Calculated properties

When Cs<sub>2</sub>FCl (R-3m, No. 166) is calculated with PET-MAD-S 1.6 (machine-learned potential), the bulk modulus B<sub>0</sub> is 19 GPa. We ran PBE on Fe<sub>4</sub>CoPtNi<sub>4</sub> (Pm, No. 6) (biaxially strained by +4.5% in the (001) plane) and found that its volume per atom is 12.5 Å³ per atom. We ran MACE-MPA-0+D3(BJ) (machine-learned potential) on SnSi<sub>2</sub>C<sub>3</sub> (I-4m2, No. 119) (biaxially strained by -1.2% in the (001) plane) and found that its E<sub>strain</sub> is 2.925 meV/atom and its mean in-plane stress (negative in compression) is -3.312 GPa. When ordered Ba<sub>0.5</sub>Sr<sub>0.5</sub>Si<sub>2</sub> (P-3m1, No. 164) is calculated with PET-OMat-S (machine-learned potential), the bulk modulus B<sub>0</sub> is 52 GPa. We ran PBEsol on Ba<sub>2</sub>HfZrO<sub>6</sub> (P4/mmm, No. 123) and found that its calculated E<sub>gap</sub> is 3.16 eV. When AuCu3-type LaPb<sub>3</sub> (biaxially strained by -2% in the (001) plane) is calculated with r2SCAN, the electronic DOS in a window of about ±0.2 eV centered on the Fermi energy is 0.617 states/eV per atom and the mean in-plane stress (negative in compression) is -1.042 GPa. When In2GaAl2P5 (R3m) is calculated with SevenNet-l3i5 (machine-learned potential) (remark: without LO-TO splitting), the maximum zone-center phonon frequency (no LO-TO splitting) is 417 cm⁻¹. We ran r2SCAN on Ta<sub>2</sub>Al<sub>3</sub>C<sub>4</sub> (P6<sub>3</sub>/mmc, No. 194) (under an applied pressure of 5 GPa) and found that its (V − V<sub>0</sub>)/V<sub>0</sub> is -2.094 %.